[r2SCAN meta-GGA] cubic Laves phase Pt2Ca: interband ε2 (3 eV) = 11, interband ε2 (5 eV) = 5.0
[r²SCAN+rVV10] SnTeSe4 (P2/m, no. 10): interband ε2 (0.5 eV) = 0.00, interband ε2 (0.75 eV) = 0.32, interband ε2 (1 eV) = 1.9, interband ε2 (1.25 eV) = 4.7, interband ε2 (1.5 eV) = 15, interband ε2 (2 eV) = 11
[r2SCAN meta-GGA] Ca2IrBiN (P4/mmm): interband ε2 (0.5 eV) = 39, interband ε2 (0.75 eV) = 29, interband ε2 (1 eV) = 15, interband ε2 (1.25 eV) = 7.1, interband ε2 (1.5 eV) = 6.2, interband ε2 (2 eV) = 6.1
[r2SCAN meta-GGA] ZnIrRhTi (F-43m, no. 216): interband ε2 (3 eV) = 23, interband ε2 (5 eV) = 9.7
[r2SCAN meta-GGA] NiCoAs4 (P2/m, no. 10): interband ε2 (0.5 eV) = 8.6, interband ε2 (0.75 eV) = 13, interband ε2 (1 eV) = 13, interband ε2 (1.25 eV) = 23, interband ε2 (1.5 eV) = 22, interband ε2 (2 eV) = 24
[r2SCAN meta-GGA] Th2YB6C3 (P6/mmm, no. 191): interband ε2 (0.5 eV) = 14, interband ε2 (0.75 eV) = 19, interband ε2 (1 eV) = 21, interband ε2 (1.25 eV) = 19, interband ε2 (1.5 eV) = 15, interband ε2 (2 eV) = 13
[r2SCAN meta-GGA] Ca5Ag3 (P63/mcm): interband ε2 (3 eV) = 2.2, interband ε2 (5 eV) = 2.2
[r2SCAN meta-GGA] ZrGeAs (P4/nmm, no. 129): interband ε2 (3 eV) = 19, interband ε2 (5 eV) = 16
[r2SCAN meta-GGA] AuYSi (Pmmm, no. 47): interband ε2 (3 eV) = 13, interband ε2 (5 eV) = 9.2
[r2SCAN meta-GGA] CuMg2Sc (Cmcm, no. 63): interband ε2 (3 eV) = 5.8, interband ε2 (5 eV) = 5.7
[r2SCAN meta-GGA] Pt3Pd4Mg3P2 (Cmmm, no. 65): interband ε2 (3 eV) = 10, interband ε2 (5 eV) = 4.9
[r2SCAN meta-GGA] Mg5Au3 (I4/mcm): interband ε2 (0.5 eV) = 116, interband ε2 (0.75 eV) = 88, interband ε2 (1 eV) = 59, interband ε2 (1.25 eV) = 54, interband ε2 (1.5 eV) = 38, interband ε2 (2 eV) = 17
[r²SCAN+rVV10] SnRhS4 (C2/m, no. 12): interband ε2 (3 eV) = 14, interband ε2 (5 eV) = 7.3
[r2SCAN meta-GGA] InBa (Pmma, no. 51): interband ε2 (0.5 eV) = 15, interband ε2 (0.75 eV) = 20, interband ε2 (1 eV) = 25, interband ε2 (1.25 eV) = 25, interband ε2 (1.5 eV) = 17, interband ε2 (2 eV) = 20
[r2SCAN meta-GGA] ScMg2SnC (P4/mmm): interband ε2 (0.5 eV) = 48, interband ε2 (0.75 eV) = 26, interband ε2 (1 eV) = 17, interband ε2 (1.25 eV) = 18, interband ε2 (1.5 eV) = 16, interband ε2 (2 eV) = 9.2
[r2SCAN meta-GGA] Ag5Mg4Ca (P4/mmm, no. 123): interband ε2 (0.5 eV) = 85, interband ε2 (0.75 eV) = 40, interband ε2 (1 eV) = 19, interband ε2 (1.25 eV) = 13, interband ε2 (1.5 eV) = 10, interband ε2 (2 eV) = 12
[r2SCAN meta-GGA] Ir4ScY (F-43m, no. 216): interband ε2 (3 eV) = 13, interband ε2 (5 eV) = 7.2
[r2SCAN meta-GGA] AlZn2Pt3 (P-3m1, no. 164): interband ε2 (0.5 eV) = 36, interband ε2 (0.75 eV) = 12, interband ε2 (1 eV) = 6.9, interband ε2 (1.25 eV) = 6.0, interband ε2 (1.5 eV) = 6.7, interband ε2 (2 eV) = 7.6
[r2SCAN meta-GGA] GaIr2Fe4Si (P-4m2, no. 115): interband ε2 (3 eV) = 12, interband ε2 (5 eV) = 10
[r2SCAN meta-GGA] Ir2TaHf (P4/mmm, no. 123): interband ε2 (3 eV) = 21, interband ε2 (5 eV) = 14
[r2SCAN meta-GGA] Sn2Pt3Sb (Cmcm, no. 63): interband ε2 (3 eV) = 8.0, interband ε2 (5 eV) = 9.0
[r2SCAN meta-GGA] La2NiPd3Ga2 (P3m1): interband ε2 (3 eV) = 10, interband ε2 (5 eV) = 6.9
[r2SCAN meta-GGA] In4PdRh3 (R-3m, no. 166): interband ε2 (3 eV) = 9.3, interband ε2 (5 eV) = 10
[r2SCAN meta-GGA] Ni16La7 (I-42m, no. 121): interband ε2 (3 eV) = 18, interband ε2 (5 eV) = 8.7
[r2SCAN meta-GGA] Sn2Ni4Sm (I4/mcm, no. 140): interband ε2 (0.5 eV) = 51, interband ε2 (0.75 eV) = 35, interband ε2 (1 eV) = 26, interband ε2 (1.25 eV) = 23, interband ε2 (1.5 eV) = 22, interband ε2 (2 eV) = 14
[r2SCAN meta-GGA] Zn6RuCa2 (P-3m1, no. 164): interband ε2 (3 eV) = 12, interband ε2 (5 eV) = 3.7
[r2SCAN meta-GGA] ZnPtRhHf (F-43m, no. 216): interband ε2 (0.5 eV) = 16, interband ε2 (0.75 eV) = 14, interband ε2 (1 eV) = 26, interband ε2 (1.25 eV) = 27, interband ε2 (1.5 eV) = 15, interband ε2 (2 eV) = 8.3
[r2SCAN meta-GGA] LaMg3In2 (Immm): interband ε2 (3 eV) = 12, interband ε2 (5 eV) = 4.2
[r2SCAN meta-GGA] SrSn2Ge2 (P-3m1): interband ε2 (0.5 eV) = 0.39, interband ε2 (0.75 eV) = 2.5, interband ε2 (1 eV) = 10, interband ε2 (1.25 eV) = 19, interband ε2 (1.5 eV) = 25, interband ε2 (2 eV) = 29
[r2SCAN meta-GGA] Ga12MgSc3 (P4/mmm, no. 123): interband ε2 (3 eV) = 13, interband ε2 (5 eV) = 7.3
[r2SCAN meta-GGA] Au3WTi4 (P4/mmm, no. 123): interband ε2 (0.5 eV) = 78, interband ε2 (0.75 eV) = 46, interband ε2 (1 eV) = 29, interband ε2 (1.25 eV) = 24, interband ε2 (1.5 eV) = 19, interband ε2 (2 eV) = 23
[r²SCAN+rVV10] InPd5Se2 (I4/mmm, no. 139): interband ε2 (3 eV) = 11, interband ε2 (5 eV) = 4.2